| compound | case | theory | remark | (+1/0) charge transition level above the VBM of SnO [eV] | (+1/0) charge transition level below the CBM of SnO [eV] | Fermi level above the amorphous Al<sub>2</sub>O<sub>3</sub> VBM at which charge states +1 and 0 have equal formation energy [eV] | energy from the +1/0 transition level up to the amorphous Al<sub>2</sub>O<sub>3</sub> CBM [eV] |
|---|---|---|---|---|---|---|---|
| interstitial H near the interface of amorphous Al2O3 on SnO(001) | 0.0 Å into SnO off interface 1, relaxed to 1 O bond(s) at charge +1 and to 1 Sn bond(s) at charge -1 | HSE06+D3(BJ) | one site in one model; one charge is only metastable; includes a wider rearrangement of the stack; the H stays a proton, with its electrons on the stack's own atoms; this method missed its lab check | 0.72 | -0.48 | 3.71 | 1.73 |